Simulation summary

1. an adlayer of tmeda on Al-terminated Ni2Al3(10-11), 1.93 nm² cell, tmeda: tetramethylethylenediamine: rev-vdW-DF2 (remark: not checked against measurements) mean adsorption energy per adsorbate (negative if bound) (0.5 per nm²) -1.71 eV, mean adsorption energy per adsorbate (negative if bound) (1.0 per nm²) -1.61 eV, mean adsorption energy per adsorbate (negative if bound) (1.6 per nm²) -1.43 eV, mean adsorption energy per adsorbate (negative if bound) (2.1 per nm²) -1.26 eV